Simulation summary

formula & symmetry & theory & remark & heat of formation [eV/atom] & measured \\
\hline
SrAl2HfO6 & R32 & AM05 & doubtful: it includes the strain energy of another functional's geometry & -3.04 & - \\
Sr2RuHfO6 & I4/m & PBE & - & -2.62 & - \\
HfSi5N8 & Pm & PBE & doubtful: it includes the strain energy of another functional's geometry & -1.13 & - \\
HgZnBiI & P3m1 & LAK & doubtful: it includes the strain energy of another functional's geometry & -0.16 & - \\
In2Ga2AlP5 & R3m & TPSS & doubtful: it includes the strain energy of another functional's geometry & -0.34 & - \\
Sc6GaAlN8 & P3m1 & PBE & doubtful: it includes the strain energy of another functional's geometry & -1.51 & - \\
Na3Ca2Cl7 & I4/mmm & LDA & doubtful: it includes the strain energy of another functional's geometry & -2.22 & - \\
Nb2CoNiSi2 & R-3m & PBEsol & - & -0.19 & - \\
hafnium orthosilicate & P21 & SevenNet-0 (machine-learned potential) & - & -3.07 & HfSiO4 (hafnon (zircon structure), I41/amd): formation enthalpy -2050.6 kJ/mol (298 K, drop solution calorimetry) \\
AgZn5AlSn & R3m & PBEsol & - & 0.09 & - \\
PbCdS2 & Cm & r²SCAN+rVV10 & - & -0.58 & - \\
Cs2Se5 & P212121 & PET-OMat-S (machine-learned potential) & - & -0.63 & - \\
Ta6GaPb & Pm-3 & PBEsol & - & 0.10 & - \\
Sn6SSe3Te2 & C2/m & PET-MAD-S 1.6 (machine-learned potential) & - & -0.35 & - \\
Pb5S3Te2 & I4/mmm & AM05 & doubtful: it includes the strain energy of another functional's geometry & -0.39 & - \\
CoFe & P4/nmm & PBEsol & - & 0.05 & - \\
In2AlAs2Sb & P3m1 & revPBE+D3(BJ) & - & -0.09 & - \\
PrCo4B4 & P42/n & PBE & - & -0.45 & - \\
Ta3W3C2N & P3 & LDA & doubtful: it includes the strain energy of another functional's geometry & -0.58 & - \\
GeBi3SbSe7 & P3m1 & rVV10 & - & -0.33 & - \\
YInN2 & P3m1 & PET-OMAD-S (machine-learned potential) & - & -0.81 & - \\
Al6P4SbAs & Cm & PBEsol & - & -0.45 & - \\
Mg2GeSiN4 & Pc & LDA & doubtful: it includes the strain energy of another functional's geometry & -1.18 & - \\
Mn2FeSi & Fm-3m & SevenNet-l3i5 (machine-learned potential) & not the ground state & -0.29 & - \\